## Ti5ZnSn2 (space group I4/mmm), on the lattice of Ti5ZnGa2
r²SCAN results
⟨d_NN⟩: 2.752 angstrom
average distance from the Sn site to its 12 nearest neighbors: 2.880 angstrom

## D019 MoCo3 (space group P63/mmc), +1% biaxial strain in the (0001) plane, other dimensions held
GGA-PBEsol results
⟨d_NN⟩: 2.481 angstrom
shortest bond length from Mo to its first coordination sphere: 2.519 angstrom
distance from molybdenum to the furthest atom in its first coordination sphere: 2.545 angstrom

## Nb2PtS4Se2 (space group C2/m), ε_biax = +2.4% in the (010) plane, all other strains zero
r²SCAN+D3(BJ) results
⟨d_NN⟩: 2.435 angstrom
shortest bond length from S to its first coordination sphere: 2.334 angstrom
distance from sulfur to the furthest atom in its first coordination sphere: 2.635 angstrom

## PtSn2NbSe8 (space group P2/m), in the unit cell of NbSn2PtS8
r²SCAN+D3(BJ) results
⟨d_NN⟩: 2.547 angstrom
average distance from the Se site to its 3 nearest neighbors: 2.595 angstrom